Formula, Case, Theory, Remark, Thermodynamic charge transition level ε(0/-1) referenced to the In0.5Ga0.5As valence band maximum [eV]
V_Ga near the Al2O3/In0.5Ga0.5As(001) interface with As termination, "site 5.4 Å inside In0.5Ga0.5As from interface 1, where the upper (001) face of In0.5Ga0.5As, terminated by As, meets Al2O3, with 4 As nearest neighbours", HISS, one site in one model; a metastable level in HSE06; the defect moves or rebonds away from this site; not converged with the cell's size; the same calculation in HSE06 missed its lab check, 0.54